{"compound": "molybdenum diphosphide", "space_group": "Cmc2₁", "system": "r2SCAN cell and atomic positions, with b > c > a", "method": "r2SCAN with spin–orbit coupling", "ρλ along the a axis at constant λ [×10⁻¹⁶ Ω m²]": 44.0, "(ρ₀λ)_b, constant mean free path [×10⁻¹⁶ Ω m²]": 91.7, "ρλ along the c axis at constant λ [×10⁻¹⁶ Ω m²]": 34.9, "resistivity-mean free path product ρλ in the constant-λ approximation (from the orientationally averaged conductivity) [×10⁻¹⁶ Ω m²]": 48.1}
{"compound": "gas-phase dissociative electron attachment e⁻ + HfCp2(OH)2 → HfCp2(OH)⁻ + OH", "method": "PBE0-D3(BJ)//ωB97X-D3(BJ)", "remark": "not checked against measurements", "thermochemical reaction threshold ΔE(0 K) [eV]": 4.67}
{"compound": "a-InGaZnO (In:Ga:Zn = 1:1:4)", "system": "Zn atom (bonded to 4 O; 3.57 Å from the defect) at interstitial H (charge +1; as a hydroxyl; nearest metals Zn at 2.3 Å, Zn at 2.5 Å, Zn at 2.5 Å, In at 2.6 Å and Ga at 2.7 Å)", "method": "r2SCAN", "remark": "not checked against measurements; a learned potential made the glass; without the cell's charged background, about 0.2 eV higher per unit of positive charge; with the core hole its sign may differ", "initial-state Zn 1s binding energy relative to the average for zinc in the defect-free film [eV]": -0.04, "change in the atom's initial-state Zn 1s binding energy on introducing the defect [eV]": 0.04}
{"compound": "the reaction RuO(acac)* → Ru(acac)* + O* on Ru(0001)", "system": "acac: acetylacetonate", "method": "RPBE//rev-vdW-DF2", "remark": "this method puts whole depositions too far uphill", "reaction energy with each species adsorbed separately [eV]": -0.92}
{"compound": "Ni(CH2CCH2) adsorbed on Si-terminated NiSi2(111)", "method": "rev-vdW-DF2", "remark": "this method missed its lab check", "ΔEf (vs. Ni(s), CH₄(g), H₂(g)) [eV]": 2.72}
{"compound": "an isolated pair of neutral Ca and Br atoms", "system": "lowest electronic state found, classical scattering by the repulsive part of the potential, by centre-of-mass energy", "method": "scalar-relativistic MP2", "remark": "not checked against measurements; less sure, as one determinant describes the pair poorly", "diffusion cross-section Q⁽¹⁾ at E = 100 eV [Å²]": 4.26, "diffusion cross-section Q⁽¹⁾ at E = 300 eV [Å²]": 2.46, "diffusion cross-section Q⁽¹⁾ at E = 1000 eV [Å²]": 1.19}
{"compound": "In₂O₃ with an amorphous structure", "system": "O atom (bonded to 4 In; 3.53 Å from the defect) at an O vacancy (charge +2; the missing O was bonded to 4 In; nearest metals In at 1.9 Å, In at 2.3 Å, In at 2.6 Å, In at 2.8 Å and In at 3.0 Å)", "method": "HSE06 on r2SCAN geometries", "remark": "such values missed their lab check; a learned potential made the glass", "C_Q(¹⁷O) [MHz]": -2.12}
{"compound": "an antiparallel bilayer of HfS2 on GaS midway between AbbA BaC and AbbA CbA stacking", "system": "sites lettered from the bottom, anions in capitals, strained to a common lattice", "method": "optB86b-vdW", "remark": "not checked against measurements", "potential step (top vacuum minus bottom vacuum) [mV]": -40.7}
{"compound": "fifth intermediate in the aqueous cleavage of the Si-N bond of Si(NH2)3-NHSiF3 (a cluster model of silicon nitride) by water (helped by H3PO4)", "system": "3 further explicit waters, etchant at 1 mol/L, associative path; at this point: adduct", "method": "ωB97M-V/SMD//B3LYP-D4", "Wiberg index of the scissile Si–N bond to the leaving group": 0.37, "IAO charge on the central Si atom [e]": 1.74, "IAO-derived partial atomic charge on the N being displaced [e]": -0.99, "WBI(Si–O, new bond)": 0.69}
{"compound": "S segregant at the N-terminated Cu(111)/WC-type TaN(0001) coincidence interface", "system": "area per solute 0.66 nm², supercell with 4:3 surface cells, rotation angle 30°, in-plane strains in TaN of -0.6% and -0.6%", "method": "PBEsol", "remark": "the same calculation in r2SCAN missed its lab check; an idealized interface, with no sites tried inside the TaN; the fracture surfaces are metastable", "Rice-Wang change in cleavage work per impurity atom (negative when embrittling), impurity left on the Cu side of the cleaved interface [eV]": -1.81}
{"compound": "single zirconium adatom on suspended monolayer MoSe₂ (1H polytype) without defects", "method": "HSE06+rVV10 on r2SCAN+rVV10 geometries", "remark": "not checked against measurements; assumes that the spin changes freely; a lower state that displaces an atom of the sheet isn't counted", "out-of-plane migration barrier through the layer, starting at the deepest site [eV]": 1.50}
{"compound": "rutile TiO2", "system": "(101) film at 0% biaxial strain, space group P42/mnm, the ideal rutile cell's axes", "method": "r2SCAN+rVV10", "remark": "this method missed its lab check; r2SCAN+rVV10 missed a lab check of how strain shifts anatase's soft mode; undoped rutile TiO2 comes out much too soft", "soft-mode frequency ωs in the a direction [cm⁻¹]": 111, "soft-mode wavenumber along b [cm⁻¹]": 111, "ω_soft (E ∥ c) [cm⁻¹]": 106, "soft-mode share of the a-axis lattice permittivity": 0.99, "soft-mode fraction of the ionic dielectric constant along b": 0.99, "fraction of the c-axis ionic permittivity due to the soft mode": 1}
{"compound": "CCCCHO + O → CCCCO + OH reaction with all species adsorbed on Mo(110)", "method": "rev-vdW-DF2", "remark": "not checked against measurements", "reaction energy with each species adsorbed separately [eV]": 1.46}
{"compound": "H scission step SiH₂OC(CH₃)(CHC(CH₃)(O))* → SiHOC(CH₃)(CHC(CH₃)(O))* + H* on the (111) facet of Ni", "method": "harmonic transition-state theory on RPBE//rev-vdW-DF2", "log10 of the rate constant of the forward reaction in s⁻¹ at 200 °C": 13.0, "log10 of the rate constant of the forward reaction in s⁻¹ at 300 °C": 13.1, "log10 of the rate constant of the forward reaction in s⁻¹ at 400 °C": 13.1, "lg(k_rev/s⁻¹) at 300 °C, site-normalised, unit coverages": 9.4}
{"compound": "diamond cubic silicon", "space_group": "Fd3̄m", "system": "Ge-F pair (Ge_Si–Fᵢ), charge +1, C1 but nearly Cs symmetry, local vibrational mode: the only one, an asymmetric Si-F-Si stretch", "method": "r2SCAN", "harmonic vibrational wavenumber [cm⁻¹]": 604, "harmonic wavenumber for a supercell of 64 lattice sites with single-k-point sampling [cm⁻¹]": 625}
{"compound": "an isolated pair of neutral Mg and Re atoms", "system": "lowest electronic state found, spin-unrestricted", "method": "scalar-relativistic r2SCAN", "spin-squared expectation value ⟨S²⟩ at 1.2 Å": 0.78, "spin-squared expectation value ⟨S²⟩ at 1.3 Å": 0.80, "spin-squared expectation value ⟨S²⟩ at 1.4 Å": 3.78, "spin-squared expectation value ⟨S²⟩ at 1.5 Å": 3.82, "spin-squared expectation value ⟨S²⟩ at 1.6 Å": 3.93, "spin-squared expectation value ⟨S²⟩ at 1.8 Å": 4.01}
{"compound": "gas-phase reaction ZnH(CF3) → Zn + CHF3", "method": "transition-state theory on r2SCAN-D4//PBE0-D3(BJ)", "remark": "not checked against measurements; the program warned about an electronic state", "decadic logarithm of k∞ in s⁻¹ at a temperature of 200 °C": -17.8, "decadic logarithm of k∞ in s⁻¹ at a temperature of 300 °C": -12.2, "decadic logarithm of k∞ in s⁻¹ at a temperature of 400 °C": -8.2}
{"compound": "dehydrated amorphous SiO₂ with strained, exposed Si sites and 1.4 free OH/nm²", "system": "C atom (bonded to 3 H and C; 0.4 Å above the adsorbate-free surface's top heavy atom) of intact adsorbed SiMe3(NEt2), coverage = 0.69/nm2", "method": "PBEsol ΔSCF on r2SCAN+rVV10 geometries", "remark": "its lab check passed, but had no case like this; one small patch, and a learned potential made the glass; the surface is metastable, as it has a lower form", "C 1s XPS peak position on a binding-energy scale zeroed at the adsorbate-free surface's vacuum level and calibrated with one measured line [eV]": 290.44}
{"compound": "(100)-oriented Si₀.₅Ge₀.₅ with a 2×1 surface whose dimer atoms each carry one Cl", "system": "etch step (*Ge)(*Si)(*SiCl)GeCl + HCl(g) → (*Ge)(*SiCl)GeCl2 + *SiH (HCl breaking the Ge-Si back bond), at the Ge that starts bonded to Cl at 2.16, Si at 2.41, Si at 2.47 and Ge at 2.44 Å, whose 2.41 Å bond breaks, 1.22 nm² cell", "method": "transition-state theory on HSE06-D3(BJ)//r2SCAN+rVV10", "remark": "r2SCAN+rVV10 missed its lab check on barriers; a higher saddle may lie on the way; a lower path may exist; one random arrangement of the alloy; other bonds change too", "log10 of the reaction rate per free site in s⁻¹ from the gas phase at 1 Torr and 25 °C": -28.1, "log10 of the reaction rate per free site in s⁻¹ from the gas phase at 1 Torr and 250 °C": -14.9, "log10 of the reaction rate per free site in s⁻¹ from the gas phase at 1 Torr and 600 °C": -7.7, "log10 k (k in s⁻¹, reaction from the adsorbed state, 25 °C)": -22.0, "log10 k (k in s⁻¹, reaction from the adsorbed state, 250 °C)": -7.9}
{"compound": "HfCl₄ precursor or reactant on an unpassivated monoclinic HfO₂(001) surface", "system": "molecular adsorbate, areal density 0.95 nm⁻²", "method": "rev-vdW-DF2//r2SCAN+rVV10", "remark": "not checked against measurements; partly dissociated, with a bond stretched by over 18%; the surface is metastable, as it has a lower form; a bond of the surface opens", "adsorption energy (negative if bound) [eV]": -3.63}
{"compound": "gaseous InI", "system": "name: indium monoiodide", "method": "r2SCAN-D4//ωB97X-D3(BJ)", "remark": "not checked against measurements; probably a little low, as the bonds to iodine come out too short", "vertical electron affinity [eV]": 0.61, "VDE of the anion [eV]": 0.77}
{"compound": "ordered Hf₀.₅Zr₀.₅O₂", "space_group": "Pc", "system": "F-N pair (F_O–N_O), orthorhombic (polar), alternately stacked (001) planes of Hf and Zr, defect charge +2, first site: O–Hf 2.04–2.13 Å (×2) and O–Zr 2.17 Å (×1), second site: O–Zr 2.04–2.16 Å (×2) and O–Hf 2.13 Å (×1)", "method": "r2SCAN", "remark": "such values missed their lab check, which had only other elements", "defect-induced change in the 3d binding energy of one zirconium atom 1.8 Å from the center of the defect (initial-state model, relative to the perfect crystal) [eV]": 0.10, "defect-induced change in the 3d binding energy of one zirconium atom 2.5 Å from the center of the defect (initial-state model, relative to the perfect crystal) [eV]": 0.14, "defect-induced change in the 4f binding energy of one hafnium atom 2.7 Å from the center of the defect (initial-state model, relative to the perfect crystal) [eV]": 0.43, "defect-induced change in the 4f binding energy of one hafnium atom 3.0 Å from the center of the defect (initial-state model, relative to the perfect crystal) [eV]": 0.56, "defect-induced change in the 4f binding energy of one hafnium atom 3.6 Å from the center of the defect (initial-state model, relative to the perfect crystal) [eV]": 0.32}
{"compound": "F-decorated O vacancy near the interface of amorphous HfO₂ on amorphous InGaZnO₄", "system": "1.9 Å into the a-HfO₂ from interface 1", "method": "HSE06", "remark": "one site in one model; shallow levels aren't counted", "stable charge state across the a-InGaZnO₄ band gap [e]": 1}
{"compound": "Ir(acac)2* + H* → Ir(acac)* + Hacac* on Ir(111)", "system": "Hacac: acetylacetone (enol), acac: acetylacetonate", "method": "r2SCAN+rVV10//rev-vdW-DF2", "remark": "the same calculation in rev-vdW-DF2 missed its lab check; the saddle is only one stage's, and another may be higher; the barrier may be too low, as DFT didn't follow the whole path; DFT didn't follow the whole path", "E_act vs. separately adsorbed reactants [eV]": 1.10}
{"compound": "SiCl₃N(CH₃)₂* → N(CH₃)₂* + SiCl₃* on Si-terminated Mo₅Si₃(110)", "method": "harmonic transition-state theory on RPBE//rev-vdW-DF2", "remark": "only an estimate, as no saddle converged; further bonds break past the saddle; the reactant is unbound in this method, so this means little", "log10 of the rate constant of the forward reaction in s⁻¹ at 200 °C": 0.1, "log10 of the rate constant of the forward reaction in s⁻¹ at 300 °C": 2.1, "log10 of the rate constant of the forward reaction in s⁻¹ at 400 °C": 3.4}
{"compound": "wurtzite AlN with Sr on 4.17% of the cation sites and Zr on 4.17% of the cation sites", "system": "stress-free, one quasi-random Al44Sr2Zr2N48 cell, single domain", "method": "HSE06", "remark": "the same calculation in r2SCAN+rVV10 missed its lab check", "piezoelectric strain constant d33 [pm/V]": 7.3, "piezoelectric strain constant d31 [pm/V]": -2.9, "piezoelectric strain constant d15 [pm/V]": -3.3, "effective d33,f of a film clamped by its substrate, along c [pm/V]": 5.25}
{"compound": "aqueous [Zr(O₂)(OH)₂(H₂O)₂] complex", "system": "roughly trigonal prismatic, singlet, ligand bound by 2 O; ligand, in any protonation state: peroxide", "method": "B3LYP-D4/C-PCM with no outer waters", "internuclear distance between the most positively charged H and the O bonded to it [angstrom]": 0.971, "zero-point vibrational energy (ZPVE) [kJ/mol]": 201.0, "coordination number of zirconium": 6}
{"compound": "a-InGaZnO (In:Ga:Zn = 3:1:2)", "system": "O atom (neighbours In at 2.05 Å (which has 5 O), In at 2.08 Å (5 O), In at 2.20 Å (6 O); 2.98 Å from the defect) at an O vacancy (charge +2; the missing O was bonded to 1 In, 1 Ga and 2 Zn; nearest metals Zn at 2.0 Å, Zn at 2.3 Å, In at 2.6 Å, Ga at 2.6 Å and In at 3.3 Å)", "method": "LAK on r2SCAN geometries", "remark": "such values missed their lab check; a learned potential made the glass", "C_Q(¹⁷O) [MHz]": -4.06, "EFG tensor asymmetry": 0.80}
{"compound": "indium gallium zinc oxide", "space_group": "R3m", "system": "interstitial Mg atom, chemical potentials referenced to the elemental phases", "method": "rev-vdW-DF2 with HSE06 band edges", "remark": "a lower state may be missing; not checked against measurements", "formation energy ΔEf with the Fermi level at the center of the bandgap [eV]": -2.84, "energetically most favorable charge state, Fermi level halfway between VBM and CBM [e]": 2}
{"compound": "decomposition of surface-bound CH₃C(N)NCHO to surface-bound CH₃C(N)NCO and hydrogen adatom on Cu(111)", "method": "harmonic transition-state theory on optB88-vdW//rev-vdW-DF2", "remark": "the same calculation in rev-vdW-DF2 missed its lab check on barriers", "log10 of the rate constant of the forward reaction in s⁻¹ at 200 °C": 3.7, "log10 of the rate constant of the forward reaction in s⁻¹ at 300 °C": 5.5, "log10 of the rate constant of the forward reaction in s⁻¹ at 400 °C": 6.9, "lg(k_rev/s⁻¹) at 300 °C, site-normalised, unit coverages": 7.7}
{"compound": "a-InGaZnO (In:Ga:Zn = 1:3:2)", "system": "Zn atom (bonded to 4 O; 3.48 Å from the defect) at an O vacancy (charge 0; the missing O was bonded to 3 In and 1 Ga; nearest metals Ga at 1.7 Å, In at 2.2 Å, In at 2.5 Å, In at 2.6 Å and Zn at 3.1 Å)", "method": "r2SCAN", "remark": "not checked against measurements; a learned potential made the glass; with the core hole its sign may differ", "initial-state Zn 1s binding energy relative to the average for zinc in the defect-free film [eV]": -0.16, "change in the atom's initial-state Zn 1s binding energy on introducing the defect [eV]": 0.12}
{"compound": "AlH₂Cl adsorbed on Al₃Sc(111) exposing both Al and Sc atoms", "method": "rev-vdW-DF2", "remark": "some starts fell apart, so it may be short-lived", "d_min(Al_ads-Al_surf) [angstrom]": 2.66, "shortest Al-Sc distance (adsorbate Al, surface Sc) [angstrom]": 2.81, "shortest H-Al distance (adsorbate H, surface Al) [angstrom]": 1.81, "shortest H-Sc distance (adsorbate H, surface Sc) [angstrom]": 2.05, "internal Al-Cl bond length of the adsorbate [angstrom]": 2.12, "longest Al-H bond length in the adsorbate [angstrom]": 1.74}